AM05+U run on HfO2 (space group P3_121, trigonal) (remark: doubtful) finished: reciprocal of the direction-averaged inverse hole effective mass = 2.006 mₑ
PBEsol run on Al2B3In2N7 (space group Imm2, orthorhombic) finished: reciprocal of the direction-averaged inverse hole effective mass = 0.689 mₑ
PBEsol+D3 run on C4H5IN2O (space group P-1, triclinic), at a pressure of 4 GPa finished: reciprocal of the direction-averaged inverse hole effective mass = 2.463 mₑ
rVV10 run on C9H10As2 (space group P2_1, monoclinic) (remark: doubtful) finished: reciprocal of the direction-averaged inverse hole effective mass = 3.139 mₑ
LDA run on Hf2P2PdRu (space group P-4m2, tetragonal) finished: reciprocal of the direction-averaged inverse hole effective mass = 0.614 mₑ
PBEsol run on MgZn3Hg2Te6 (space group C2), +1.6% biaxial strain in the (001) plane, other dimensions held finished: reciprocal of the direction-averaged inverse hole effective mass = 0.125 mₑ, E_strained − E_unstrained = 4.389 meV per atom, mean in-plane stress σ_∥ (positive = tensile) = 1.436 GPa
PBEsol+D3 run on C2H2Cl4 (space group P2_1/c, monoclinic) (remark: doubtful) finished: reciprocal of the direction-averaged inverse hole effective mass = 2.529 mₑ
HSEsol run on C4H10Br2CuN10 (space group P-1) (remark: doubtful) finished: reciprocal of the direction-averaged inverse hole effective mass = 4.760 mₑ
r2SCAN+D3(BJ) run on β-TeO2 (space group Pbca), -1.6% uniaxial strain along [001] finished: reciprocal of the direction-averaged inverse hole effective mass = 0.969 mₑ
r2SCAN run on AcFeH6Li (space group P3m1, trigonal), uniaxial [0001] strain of -1.5% (remark: doubtful) finished: reciprocal of the direction-averaged inverse hole effective mass = 7.247 mₑ
r2SCAN run on CdLaPS (space group R-3m, rhombohedral), shear strain of +1.8% between the [0001] and [1-100] directions finished: reciprocal of the direction-averaged inverse hole effective mass = 0.937 mₑ, E_strained − E_unstrained = 0.796 meV per atom, stress in shear = 0.565 GPa
optB86b-vdW run on C18H8B2N4O4 (space group P-1), at 3 GPa (remark: doubtful) finished: reciprocal of the direction-averaged inverse hole effective mass = 0.877 mₑ
r2SCAN run on BaFeO6Se (space group P312, trigonal) (remark: doubtful) finished: reciprocal of the direction-averaged inverse hole effective mass = 3.061 mₑ
r2SCAN+D3(BJ) run on C28H30O2S2 (space group P-1, triclinic) finished: reciprocal of the direction-averaged inverse hole effective mass = 2.204 mₑ
PBEsol+D3 run on C2CuRb (space group P4_2/mmc, tetragonal) (remark: doubtful) finished: reciprocal of the direction-averaged inverse hole effective mass = 1.046 mₑ
mBEEF run on BiBr5Sr4 (space group C2/m, monoclinic) finished: reciprocal of the direction-averaged inverse hole effective mass = 0.574 mₑ
optB88-vdW run on In2O7Si2 (space group P2_1/m, monoclinic), uniaxial [100] strain of +1.5% (remark: doubtful) finished: reciprocal of the direction-averaged inverse hole effective mass = 3.876 mₑ
HSE06 run on Mn4Si7 (space group P-4c2, tetragonal), uniaxial [001] strain of -1.6% (remark: doubtful) finished: reciprocal of the direction-averaged inverse hole effective mass = 1.871 mₑ
r2SCAN+rVV10 run on O8PtSe2 (space group C2/m, monoclinic) finished: reciprocal of the direction-averaged inverse hole effective mass = 2.735 mₑ, arithmetic mean of the Voigt and Reuss shear moduli = 9.22 GPa, E_VRH = 24.70 GPa, Poisson's ratio from the Hill-averaged bulk and shear moduli = 0.339
GLLB-SC run on C8H12 (space group C2/c, monoclinic) (remark: doubtful) finished: reciprocal of the direction-averaged inverse hole effective mass = 5.131 mₑ
r2SCAN run on C2SeTe5Tl4 (space group C2, monoclinic) finished: reciprocal of the direction-averaged inverse hole effective mass = 0.644 mₑ
r2SCAN run on InAl2BAs4 (space group Cm) (remark: doubtful: the gap is so narrow that the bands may be inverted) finished: reciprocal of the direction-averaged inverse hole effective mass = 0.218 mₑ
r2SCAN run on AuCd2InS4 (space group I-42m) finished: reciprocal of the direction-averaged inverse hole effective mass = 0.249 mₑ
PBEsol run on AgS2Sb (space group Pnma, orthorhombic) finished: reciprocal of the direction-averaged inverse hole effective mass = 1.669 mₑ
PBEsol run on tetragonal CaO3Ti perovskite, uniaxial [110] strain of +0.75% (remark: doubtful) finished: reciprocal of the direction-averaged inverse hole effective mass = 1.992 mₑ
vdW-DF run on F6S (space group Im-3m, cubic), at a pressure of 6 GPa (remark: doubtful) finished: reciprocal of the direction-averaged inverse hole effective mass = 5.046 mₑ
PBEsol run on AlGa2InSb4 (space group Aem2, orthorhombic) (remark: doubtful: the gap is so narrow that the bands may be inverted) finished: reciprocal of the direction-averaged inverse hole effective mass = 0.044 mₑ
r2SCAN+D3(BJ) run on C2H8MgN2O4S2 (space group P2_1/c, monoclinic), at a pressure of 2 GPa (remark: doubtful) finished: reciprocal of the direction-averaged inverse hole effective mass = 3.364 mₑ
HSE06 run on Br2HfI4In2 (space group C2/m, monoclinic), +3% (100) biaxial strain, out-of-plane dimension fixed (remark: doubtful) finished: reciprocal of the direction-averaged inverse hole effective mass = 1.103 mₑ
MVS run on CaPbSnSrTe4 (space group P2/m, monoclinic), uniaxial ε_[010] = +3%, ε_⊥ = 0 finished: reciprocal of the direction-averaged inverse hole effective mass = 0.358 mₑ
LDA run on LiRhS2 (space group R-3m, rhombohedral) finished: reciprocal of the direction-averaged inverse hole effective mass = 1.458 mₑ
LDA run on ZnSnO2 (space group Imma) finished: reciprocal of the direction-averaged inverse hole effective mass = 1.002 mₑ